Simulation summary

p(2×2) asymmetric-dimer reconstruction of clean Si(100), surface Si atom (bonded to H and 3 Si; 0.2 Å below the adsorbate-free surface's top heavy atom) beside reacted SiH4 (split into SiH3 (on Si) and H (on Si)), surface concentration Γ = 0.85 nm⁻² by r2SCAN+rVV10 (remark: other products may be lower) => d_Si-H 1.49 Å, shortest Si–Si bond 2.36 Å, largest bonded Si–Si distance 2.44 Å
clean (001)-oriented C54 TiSi2 surface, surface Si atom (bonded to H, 2 Si and 4 Ti; level with the adsorbate-free surface's top heavy atom) beside adsorbed atomic H, surface concentration Γ = 0.64 nm⁻² by r2SCAN+rVV10 (remark: the thin slab distorts; the surface is metastable, as it has a lower form) => d_Si-H 1.66 Å, shortest Si–Si bond 2.53 Å, largest bonded Si–Si distance 2.59 Å, smallest bond length d(Si–Ti) 2.61 Å, longest Si–Ti bond 2.97 Å
clean Mo(110), Si atom (in SiH; bonded to H, and to 3 Mo of the surface; one of 2 alike) of the adsorbed product of the step Si2H6 → SiH3* + SiH3*, surface concentration Γ = 0.89 nm⁻² by r2SCAN+rVV10 (remark: the product may have lower forms) => d_Si-H 1.49 Å, shortest Si–Mo bond length to the surface 2.51 Å, maximum bond length r_max(Si–Mo_surf) 2.53 Å, height z (z = 0 at the top heavy atom of the adsorbate-free surface) 2.0 Å
bare Si0.5Ge0.5(100), with buckled dimers (p(2×2)), Si atom (in H2ISi; bonded to 2 H and I, and to Ge of the surface) of reacted SiH2I2 (split into H2ISi (on Ge and Si) and I (on Si)), coverage 0.82 per nm² by r2SCAN+rVV10 (remark: one random arrangement of the alloy; other products may be lower) => d_Si-H 1.48 Å, d_Si-I 2.56 Å, d(Si–Ge_surf) 2.38 Å, height z (z = 0 at the top heavy atom of the adsorbate-free surface) 1.6 Å
bare RuAl(110), Si atom (bonded to 2 H and 2 N, and to 2 Ru of the surface) of intact adsorbed SiH2(NMe2)2, coverage 1.00 per nm² by r2SCAN+rVV10 (remark: at best metastable, as a reacted form is lower) => d_Si-H 1.50 Å, d_Si-N 1.90 Å, d(Si–Ru_surf) 2.62 Å, height z (z = 0 at the top heavy atom of the adsorbate-free surface) 2.3 Å
pristine NiSi(010) in the Pnma setting with b as the smallest lattice parameter, surface Si atom (bonded to H, 4 Ni and Si; 0.1 Å above the adsorbate-free surface's top heavy atom) beside reacted HF (split into F (on Si) and H (on Si)), surface concentration Γ = 0.89 nm⁻² by r2SCAN+rVV10 (remark: the thin slab distorts; the surface is metastable, as it has a lower form; other products may be lower) => d_Si-H 1.49 Å, smallest bond length d(Si–Ni) 2.27 Å, longest Si–Ni bond 2.46 Å, interatomic distance between bonded Si atoms 2.46 Å
α-cristobalite SiO2(101) with 4.9 Q³ silanols/nm², Si atom (in H5HfO3Si; bonded to 3 H and O) of the adsorbed product of the step Hf-O-H* + SiH3(NiPr2) → Hf-O-SiH3* + HNiPr2 (earlier: HfCl4 binds at O-H and loses Cl as HCl, then H2O replaces the grafted group's Cl with OH, releasing HCl (three times)), surface concentration Γ = 0.61 nm⁻² by r2SCAN+rVV10 (remark: the product may have lower forms) => d_Si-H 1.48 Å, d_Si-O 1.63 Å, height z (z = 0 at the top heavy atom of the adsorbate-free surface) 3.8 Å